CdHg3Te4 in No. 31
functional: DFT (PBEsol)
theoretical HOMO-LUMO gap: 0.000 eV

Cu6Ni5Rh in No. 10
functional: rMS-RPBEl
mean density of states in a window of roughly ±0.4 eV centred on E_F: 1.200 states/eV per atom
spin polarisation near the Fermi level: -37.37 %
maximum local spin moment: 0.552 Bohr magnetons